Calculated properties

- single Pt-for-Si substitution 3.4 Å under the mixed Si–Ti termination of TiSi(210), axes b < c < a: rev-vdW-DF2 (remark: this method missed its lab check on pure metals) E_sub (Pt replacing Si, solid Pt and Si as references) 0.42 eV, energy of segregation from the corresponding site 5.0 Å deep to this site (negative if favorable) -0.06 eV
- Pd filling a single Ni vacancy 3.8 Å beneath the δ-Ni2Si(100) surface with Ni termination, axes b < a < c: RPBE on rescaled rev-vdW-DF2 geometries (remark: the same calculation in rev-vdW-DF2 missed its lab check on pure metals; the clean slab may be magnetic) ΔE for host + Pd(s) → host with Pd replacing one Ni + Ni(s, ferromagnetic) 0.21 eV
- Zr in place of one Al atom in the top plane of the Al/Co-terminated CoAl(110) surface: rev-vdW-DF2 (remark: this method missed its lab check on pure metals) E_sub (Zr replacing Al, solid Zr and Al as references) -0.11 eV, energy of segregation from the corresponding site 4.1 Å deep to this site (negative if favorable) -0.98 eV
- Hf substituted for one Si atom 0.3 Å below the Si-terminated C49-TiSi2(021) surface, axes a < c < b: RPBE on rescaled rev-vdW-DF2 geometries (remark: the same calculation in rev-vdW-DF2 missed its lab check on pure metals; the real surface would probably be partly covered by its own adatoms) E_sub (Hf replacing Si, solid Hf and Si as references) 0.78 eV, energy of segregation from the corresponding site 5.1 Å deep to this site (negative if favorable) -1.09 eV
- TiN(100) with one Ti at 2.2 Å depth replaced by Ag: r2SCAN+rVV10 on rescaled rev-vdW-DF2 geometries (remark: the same calculation in rev-vdW-DF2 missed its lab check on pure metals; run without spin, though it may be magnetic) E_sub (Ag replacing Ti, solid Ag and Ti as references) 6.45 eV, energy of segregation from the corresponding site 4.2 Å deep to this site (negative if favorable) -0.35 eV
- Cu in place of one N atom in the top plane of the N-terminated ε-TaN(10-11) surface, Cu relaxes off the site: RPBE on rescaled rev-vdW-DF2 geometries (remark: the same calculation in rev-vdW-DF2 missed its lab check on pure metals; metastable, as the impurity lies lower away from the site) E_f(Cu_N) with μ_Cu from bulk Cu and μ_N = E(NH3, g) − 3/2 E(H2) 1.96 eV, energy of segregation from the corresponding site 4.8 Å deep to this site (negative if favorable) -4.07 eV
- Mn-doped stepped Ru(10-15) (one dopant atom on the Ru site 3.9 Å below the surface): r2SCAN+rVV10 on rescaled rev-vdW-DF2 geometries (remark: the same calculation in rev-vdW-DF2 missed its lab check on pure metals) substitutional formation energy referenced to a free Mn atom and solid Ru -3.47 eV
- Cu(110) slab with a single Zr-for-Cu substitution at 3.7 Å depth: r2SCAN+rVV10 on rescaled rev-vdW-DF2 geometries (remark: the same calculation in rev-vdW-DF2 missed its lab check on pure metals) E_sub (Zr replacing Cu, solid Zr and Cu as references) 0.65 eV
- Ir-doped stepped Rh(211) (one dopant atom on the Rh site 2.2 Å below the surface): r2SCAN+rVV10 on rescaled rev-vdW-DF2 geometries (remark: the same calculation in rev-vdW-DF2 missed its lab check on pure metals; the slab may have a lower magnetic state) E_sub (Ir replacing Rh, solid Ir and Rh as references) -0.07 eV, energy of segregation from the corresponding site 4.5 Å deep to this site (negative if favorable) 0.01 eV
- amorphous W36Si14N50 with one W atom replaced by K, mean over sites: PBEsol on r2SCAN geometries (remark: not checked against measurements; a learned potential made the glass; the glass settled further at some sites) E_sub (vs. bulk K and bulk W) 1.64 eV
- Ti on W's site in amorphous Ni55W45, mean over sites: DFT-r2SCAN (remark: not checked against measurements; a learned potential made the glass; only 1 site gave a value) E_sub (vs. bulk Ti and bulk W) -0.79 eV
- Pd in place of one Si atom 1.9 Å below the Si-terminated PtSi(011) surface, axes b < a < c: rev-vdW-DF2 (remark: this method missed its lab check on pure metals) E_sub (Pd replacing Si, solid Pd and Si as references) 1.15 eV, energy of segregation from the corresponding site 5.1 Å deep to this site (negative if favorable) 0.21 eV
- amorphous Ni60Nb40 with one Ni atom replaced by Si, mean over sites: PBEsol on r2SCAN geometries (remark: not checked against measurements; a learned potential made the glass; only 2 sites gave a value) E_sub (vs. bulk Si and bulk Ni) -1.01 eV
- Ta in place of one Al atom 5.7 Å below the Al-terminated NiAl(100) surface: r2SCAN+rVV10 on rescaled rev-vdW-DF2 geometries (remark: the same calculation in rev-vdW-DF2 missed its lab check on pure metals; the clean slab may be magnetic) E_sub (Ta replacing Al, solid Ta and Al as references) 1.65 eV
- amorphous Ti38B25N37 with one Ti atom replaced by In, mean over sites: PBEsol on r2SCAN geometries (remark: not checked against measurements; a learned potential made the glass) E_sub (vs. bulk In and bulk Ti) 4.40 eV
- single Ta_Si defect 5.3 Å beneath the Si-terminated ZrSi2(021) surface, axes c < a < b, Ta relaxes off the site: rev-vdW-DF2 (remark: this method missed its lab check on pure metals) E_sub (Ta replacing Si, solid Ta and Si as references) 2.82 eV
- Pt on Mo's site in amorphous MoN, mean over sites: RPBE on r2SCAN geometries (remark: not checked against measurements; a learned potential made the glass) E_sub (vs. bulk Pt and bulk Mo) 2.34 eV
- amorphous Ru50Ti50 with one Ru atom replaced by Y, mean over sites: DFT-r2SCAN (remark: not checked against measurements; a learned potential made the glass) E_sub (vs. bulk Y and bulk Ru) 1.68 eV
- substitutional Ir at the Mo site 2.4 Å below the Si-terminated (10-11) surface of hexagonal MoSi2: BEEF-vdW on rescaled rev-vdW-DF2 geometries (remark: the same calculation in rev-vdW-DF2 missed its lab check on pure metals) E_sub (Ir replacing Mo, solid Ir and Mo as references) -0.01 eV, energy of segregation from the corresponding site 4.6 Å deep to this site (negative if favorable) -0.64 eV
- W(110) slab with a single Zr-for-W substitution at 4.4 Å depth: BEEF-vdW on rescaled rev-vdW-DF2 geometries (remark: the same calculation in rev-vdW-DF2 missed its lab check on pure metals) E_sub (Zr replacing W, solid Zr and W as references) -0.01 eV
- Nb_Si in RhSi(011) (MnP type, Si termination, depth 4.2 Å), axes b < a < c: BEEF-vdW on rescaled rev-vdW-DF2 geometries (remark: the same calculation in rev-vdW-DF2 missed its lab check on pure metals; a whole plane shifted sideways, so it may depend on the slab's size) E_sub (Nb replacing Si, solid Nb and Si as references) 2.28 eV
- amorphous Ni60Nb40 with one Ni atom replaced by Na, mean over sites: PBEsol on r2SCAN geometries (remark: not checked against measurements; a learned potential made the glass; only 2 sites gave a value) E_sub (vs. bulk Na and bulk Ni) 3.40 eV
- amorphous Ru37Ta37N26 with one Ta atom replaced by Li, mean over sites: DFT-r2SCAN (remark: not checked against measurements; a learned potential made the glass; only 2 sites gave a value) E_sub (vs. bulk Li and bulk Ta) 1.15 eV
- Ti in place of one Co atom 3.8 Å below the Co/Si-terminated CoSi2(110) surface, Ti relaxes off the site: BEEF-vdW on rescaled rev-vdW-DF2 geometries (remark: the same calculation in rev-vdW-DF2 missed its lab check on pure metals; metastable, as the impurity lies lower away from the site) ΔE for host + Ti(s) → host with Ti replacing one Co + Co(s, ferromagnetic) 1.76 eV
- Ti(0001) slab with a single Ag-for-Ti substitution at 2.2 Å depth: BEEF-vdW on rescaled rev-vdW-DF2 geometries (remark: the same calculation in rev-vdW-DF2 missed its lab check on pure metals; magnetic, but relaxed without spin) E_sub (Ag replacing Ti, solid Ag and Ti as references) 0.69 eV, energy of segregation from the corresponding site 4.5 Å deep to this site (negative if favorable) 0.36 eV
- Sb on Ru's site in amorphous Ru70Ta30, mean over sites: DFT-r2SCAN (remark: not checked against measurements; a learned potential made the glass) E_sub (vs. bulk Sb and bulk Ru) 0.55 eV
- Sc in place of one Ni atom 3.3 Å below the Ni/Si-terminated NiSi(010) surface, axes b < a < c: BEEF-vdW on rescaled rev-vdW-DF2 geometries (remark: the same calculation in rev-vdW-DF2 missed its lab check on pure metals; metastable, as a structure with a displaced host atom lies over 1 eV lower) ΔE for host + Sc(s) → host with Sc replacing one Ni + Ni(s, ferromagnetic) 1.64 eV, energy of segregation from the corresponding site 5.0 Å deep to this site (negative if favorable) -0.20 eV
- Mo(100) slab with a single Nb-for-Mo substitution at 3.0 Å depth: RPBE on rescaled rev-vdW-DF2 geometries (remark: the same calculation in rev-vdW-DF2 missed its lab check on pure metals) E_sub (Nb replacing Mo, solid Nb and Mo as references) -0.37 eV, energy of segregation from the corresponding site 4.6 Å deep to this site (negative if favorable) -0.16 eV
- amorphous Ni50Zr50 with one Ni atom replaced by Ag, mean over sites: DFT-r2SCAN (remark: not checked against measurements; a learned potential made the glass; only 2 sites gave a value) E_sub (vs. bulk Ag and bulk Ni) 1.22 eV
- amorphous Ru80P20 with one Ru atom replaced by Ge, mean over sites: DFT-r2SCAN (remark: not checked against measurements; a learned potential made the glass) E_sub (vs. bulk Ge and bulk Ru) -0.42 eV
- Na on Ru's site in amorphous Ru50Zr50, mean over sites: DFT-r2SCAN (remark: not checked against measurements; a learned potential made the glass) E_sub (vs. bulk Na and bulk Ru) 2.49 eV
- amorphous Ru50Ti50 with one Ru atom replaced by Be, mean over sites: DFT-r2SCAN (remark: not checked against measurements; a learned potential made the glass) E_sub (vs. bulk Be and bulk Ru) 0.23 eV